First-principles data

When Y4SnC2Bi (space group P-6m2) is calculated with MACE-MPA-0 (machine-learned potential), the bulk modulus is 74 GPa.